Compound; Symmetry; System; Theory; Remark; Result
ordered W0.4Mo0.6Se2; Cm; sheet, 2 layers; r2SCAN+D3(BJ); -; harmonic mean of the directional hole effective masses 1.282 m₀
MgSrBaAs2; Cmc21; -; r2SCAN+SOC; -; harmonic mean of the directional hole effective masses 0.438 m₀
MgCdSeTe; R3m; -; OFR2; -; harmonic mean of the directional hole effective masses 0.298 m₀
Pb2Cl5F; I4mm; -; MGGAC; -; harmonic mean of the directional hole effective masses 1.151 m₀
BiAlPbBaO6; F-43m; -; DFT-r2SCAN; doubtful; harmonic mean of the directional hole effective masses 1.192 m₀
Re2TiS3Se3; Cm; -; r2SCAN+rVV10; doubtful: the gap is so narrow that the bands may be inverted; harmonic mean of the directional hole effective masses 1.553 m₀
SrGeF6 (strontium hexafluorogermanate); R-3m; -; DFT-PBEsol; -; "harmonic mean of the directional hole effective masses 2.802 m₀; shear modulus (VRH average) 22.22 GPa; Hill-averaged Young's modulus 59.64 GPa; elastic modulus C11 82.34 GPa; elastic modulus C12 55.84 GPa"
ordered LiBr0.5I0.5; I-42d; -; r2SCAN-L; -; harmonic mean of the directional hole effective masses 1.572 m₀
ReMoS4; Pm; -; r2SCAN+D3(BJ); doubtful: the gap is so narrow that the bands may be inverted; harmonic mean of the directional hole effective masses 0.909 m₀
AuCsSe2S; C2/c; -; DFT-r2SCAN; -; harmonic mean of the directional hole effective masses 0.857 m₀
In6TeS2Se3; Cm; sheet, 2 layers; rVV10; -; harmonic mean of the directional hole effective masses 5.584 m₀
SiSe2 (silicon diselenide); P-4m2; -; rSCAN; doubtful; harmonic mean of the directional hole effective masses 0.725 m₀
ordered Cs0.5Rb0.5SrCl3; Cmmm; -; TPSS; doubtful; harmonic mean of the directional hole effective masses 2.288 m₀
CdLi2SiTe4; I-42m; -; DFT-r2SCAN; doubtful; harmonic mean of the directional hole effective masses 0.985 m₀
In3GaAl2N6; C2; -; r2SCAN+D3(BJ); doubtful; harmonic mean of the directional hole effective masses 0.411 m₀
ThCs2I6; Fm-3m; -; DFT-PBEsol; doubtful; harmonic mean of the directional hole effective masses 0.947 m₀
AgZnPO4 (silver zinc phosphate); I-4; -; SCAN+rVV10; doubtful; harmonic mean of the directional hole effective masses 4.290 m₀
Nb2O5 (niobium pentoxide); Pmmn; -; r2SCAN+rVV10; -; harmonic mean of the directional hole effective masses 2.113 m₀
Ga3Ir3Ti2HfCa3; Imm2; -; r2SCAN+SOC; doubtful; harmonic mean of the directional hole effective masses 0.797 m₀
Li2KSbSe4; I-42m; -; DFT-PBEsol; -; "harmonic mean of the directional hole effective masses 1.062 m₀; shear modulus (VRH average) 11.58 GPa; Hill-averaged Young's modulus 29.80 GPa; elastic modulus C11 45.63 GPa; elastic modulus C12 23.35 GPa"
ZrSHBr; R3m; -; vdW-DF3-opt1; -; harmonic mean of the directional hole effective masses 1.026 m₀
ordered Sr0.25Ca0.75Se; Imma; -; DFT-PBEsol; -; harmonic mean of the directional hole effective masses 0.381 m₀
YNa2KCl6; R-3; -; DFT-PBEsol; doubtful; harmonic mean of the directional hole effective masses 6.600 m₀
ordered CdSe0.4S0.2Te0.4; Imm2; -; LMBJ; -; harmonic mean of the directional hole effective masses 0.538 m₀